DFT results

r2SCAN predicts that CaSe2 (space group C2/c) has a shear modulus (Hill average) of 21.25 GPa, a Young's modulus (Hill average) of 54.81 GPa, a Poisson's ratio (Hill average) of 0.290, a longitudinal speed of sound in a polycrystal of 4.125 km/s and a transverse speed of sound in a polycrystal of 2.244 km/s. LDA predicts that SrBi2S4 (space group R-3m) has a calculated smallest direct gap of 0.716 eV. r2SCAN predicts that FeCSi (space group C2/m) (FM) has a volume of 9.5 Å³ per atom. PBEsol predicts that LiTiSn2O6 (space group I4/m) has a density of states within about 0.2 eV of the Fermi level of 0.247 states/eV per atom.